Calculated properties

When PdCuIn$_{2}$ in No. 225 is calculated with HSE, the volume per atom is 17 Å^3/atom.

When Tl2HfCl2Br4 in C2/m is calculated with r²SCAN, the ε$_{∞}$ (isotropic average) is 3.946 and the directionally averaged long-wavelength refractive index is 1.986.

We ran PBEsol+SOC on MnCo2Ga3 in P4/mmm and found that its magnetization M is 0.4 μ_B/atom.

We ran HSE on CuAgHgSnS$_{4}$ in No. 82 and found that its calculated E$_{g}$^dir is 0.871 eV.

We ran MACE-MPA-0+D3(BJ) (machine-learned potential) on Ba$_{4}$Tl$_{3}$InBi$_{4}$ in No. 8 and found that its volume per atom is 39 Å^3/atom.

When HfGe in No. 225 is calculated with r2SCAN+SOC, the volume per atom is 20 Å^3/atom.

We ran GGA-PBEsol on Cs$_{2}$LiBiCl$_{6}$ in No. 225 (remark: without LO-TO splitting) and found that its ω$_{max}$(Γ) is 273 1/cm.

When LaYSc$_{2}$Au$_{4}$Ga$_{4}$ in No. 12 is calculated with PET-MAD-S 1.6 (machine-learned potential), the formation energy from the elements is -0.8 eV per atom.

We ran rVV10 on HfSn$_{2}$S$_{6}$ in No. 148 and found that its volume per atom is 24 Å^3/atom.

When Au$_{4}$AgSn$_{3}$ in No. 25 (+2% axial strain in the [001] direction) is calculated with optB88-vdW (remark: doubtful: it relaxed to a cell whose proportions differ from the given one's by over 8%), the DOS within ~0.2 eV of E$_{F}$ is 0.377 states/eV per atom, the strain energy per atom is 0.299 meV atom⁻¹ and the longitudinal stress in uniaxial tension (+) or compression (−) is 0.117 GPa.

We ran r²SCAN on alpha-TiPt (+4.5% axial strain in the [001] direction) and found that its minimum optical phonon frequency ω$_{min}$ at the Γ point (imaginary modes negative) is 63.34 1/cm.

We ran r²SCAN on Cu$_{2}$In$_{2}$Te$_{3}$S in No. 5 and found that its minimum optical phonon frequency ω$_{min}$ at the Γ point (imaginary modes negative) is 55.56 1/cm.